Computed values

We ran ωB97M-V//r²SCAN+rVV10 on acetic acid adsorbed on dried amorphous SiO2, with strained, exposed Si and 1.4 free OH per nm² (coverage 0.69 per nm², reacted: split into C2H3O2 (on Si) and H (on O), 1 O-H bond opened) (remark: the same calculation in r2SCAN+rVV10 missed its lab check; one small patch, and a learned potential made the glass; the surface is metastable, as it has a lower form; other products may be lower) and found that its ΔE_ads, reactive, from the gas phase (exothermic < 0) is -2.31 eV.